Calculated properties

bulk diffusion of Ta in fcc Ir by RPBE (remark: the same calculation in r2SCAN missed its lab check) => relative energy of substitutional Ta, referenced to the most stable Ta state there 0.00 eV, excess energy of the Ta_Ir–V_Ir defect complex over the most favorable Ta state there 1.46 eV